Computed values

HSE06 run on amorphous HfO₂/amorphous In₃GaZn₂O₈ heterostructure, Hf atom (bonded to 7 O at 2.03 to 2.22 Å; 2.1 Å from the defect's centre; 6.1 Å into the amorphous HfO2 from the other interface) at an O vacancy (charge +2; 4.4 Å into the amorphous HfO2 from the interface) in a stack (remark: one small model of the interface; includes a wider rearrangement of the stack; atoms move off their sites; the defect has rebonded away from its first site) finished: net charge on Hf from ground-state IAO population analysis = 1.54 e